Calculated properties

| Compound | Symmetry | System | Functional | Remark | Result |
|---|---|---|---|---|---|
| AgF | - | two-dimensional crystal, -2% biaxial strain in its plane | SevenNet-l3i5 (machine-learned potential) | - | strain energy per atom 6.824 meV atom⁻¹; mean normal membrane stress (tension positive) -1.647 N/m |
| Cd3Dy | I4/mmm, tetragonal | -1.2% uniaxial strain along [110] | SevenNet-l3i5 (machine-learned potential) | doubtful | strain energy per atom 0.122 meV atom⁻¹; uniaxial stress (tension positive) -0.148 GPa |